Computed values

WGeSi (space group No. 8); r²SCAN; density of electronic states g(E) within roughly 0.4 eV on either side of the Fermi level: 0.151 states/eV per atom
C49-TiSi₂, at a (010) biaxial strain of +1.5%; PBE; density of electronic states g(E) within roughly 0.4 eV on either side of the Fermi level: 0.307 states/eV per atom